First-principles data

formula	symmetry	functional	result
Y3HfRu4	No. 166	r²SCAN	permittivity at 633 nm (ε1) 0.44; permittivity at 633 nm (ε2) 15
LaSc2Pd	No. 123	r²SCAN	net moment 0.00 μB/atom
Y3Zr2Sb3	No. 193	r2SCAN+rVV10	volume 25.0 Å³/atom
BaV(BO3)2	No. 148	r2SCAN+U	calculated band gap 1.07 eV
La4Ni2Hg3	No. 10	r²SCAN	field gradient Vzz (Ni) 6.06 ×10²¹ V/m²; field gradient's asymmetry (Ni) 0.21; quadrupole coupling size (Ni) 23.7 MHz; highest NQR line (Ni) 12.0 MHz
K2NiF4-type Ba2RuO4	I4/mmm	r²SCAN	bulk modulus 120 GPa
PbGe(PO4)2	No. 15	r2SCAN shifted to the HSE06 gap	refractive index at 589 nm (at 3° from c) 1.78; refractive index at 589 nm (along b) 1.79; refractive index at 589 nm (nearly perpendicular to the bc plane) 1.82
FeNi9Ga2	No. 123	r²SCAN	nearest neighbours (Fe–Ni) 2.47 Å; nearest neighbours (Ni–Ni) 2.47 Å; nearest neighbours (Ni–Ga) 2.50 Å
ordered BaSe0.2S0.8	No. 71	HSE	calculated least direct gap 3.03 eV; calculated band gap with spin-orbit coupling 2.91 eV
Sc6AsP2Se3	No. 12	r²SCAN	plasma frequency 3.68 eV; rms Fermi velocity 5.15 ×10⁵ m/s; resistivity times mean free path 19.7 ×10⁻¹⁶ Ω m²; lowest plasma frequency 2.94 eV; highest plasma frequency 4.05 eV; resistivity times mean free path along best axis 16.8 ×10⁻¹⁶ Ω m²
Ba(OH)Cl·2H2O	No. 129	r2SCAN+rVV10	bulk over shear modulus 2.00; longitudinal sound speed 3.99 km/s; transverse sound speed 2.18 km/s; mean sound speed 2.43 km/s; Debye temperature 322 K; minimum lattice thermal conductivity 0.92 W/(m K)
La2Rh4AuSn3	P-4m2	r²SCAN	unscreened plasma energy of free electrons 3.43 eV; least unscreened plasma energy over polarisations 2.37 eV; lowest plasmon 12.13 eV; plasmonic quality −ε1/ε2 at 633 nm 0.11; sunlight absorbed by an opaque piece 42 %; daylight through a 10 nm film 27 %
RbK2Ni2F7	No. 139	r2SCAN+U	nearest neighbours (Ni–F) 1.99 Å; nearest neighbours (K–F) 2.62 Å; nearest neighbours (Rb–F) 2.86 Å
Ba2EuCmO6	Fm-3m	r²SCAN	quadrupole coupling size (O) 2.59 MHz; highest NQR line (O) 0.777 MHz
InCrSbO6	No. 102	r2SCAN+U	bulk over shear modulus 2.56; longitudinal sound speed 7.18 km/s; transverse sound speed 3.64 km/s; mean sound speed 4.08 km/s; Debye temperature 542 K; minimum lattice thermal conductivity 1.6 W/(m K)
NaSrInCl6	P-31c	r2SCAN+rVV10	mean Bader basin volume (Na) 9.7 Å³; mean Bader basin volume (Sr) 18.9 Å³; mean Bader basin volume (In) 13.5 Å³; mean Bader basin volume (Cl) 33.5 Å³